Simulation summary

We ran PBEsol on a neutral Al_Zn center in intermetallic Pt5ZnAl2 (Cmmm, No. 65) (32-atom cell) and found that its density of states within about 0.4 eV of the Fermi level is 0.196 states/eV per atom. We ran HSE06 on a neutral Ag-on-Sn antisite (site 1 of 3) in Sr2Ir3AgSn4 (P-4m2) (30-atom cell) and found that its density of states within about 0.4 eV of the Fermi level is 0.492 states/eV per atom. When a Cd_Ga center (site 1 of 3) in intermetallic Au4Ga3Sn3 (P3m1, No. 156) (16.7% Cd) is calculated with SCAN+rVV10, the density of states within about 0.4 eV of the Fermi level is 0.327 states/eV per atom. We ran r2SCAN on ZrTiPd2Cu2In2 (P-4m2, No. 115) and found that its density of states within about 0.4 eV of the Fermi level is 0.441 states/eV per atom.